Simulation summary

[HSE06 on r2SCAN geometries] amorphous InGaZnO₄, O atom (bonded to 1 In, 1 Ga and 1 Zn; 3.67 Å from the defect) at interstitial H (charge -1; as H on metal; nearest metals Zn at 1.7 Å, Zn at 1.8 Å, Ga at 3.0 Å, Ga at 3.0 Å and Zn at 3.2 Å) (remark: such values missed their lab check; a learned potential made the glass; usually not the lowest form at this charge): NQCC C_Q for ¹⁷O = 4.83 MHz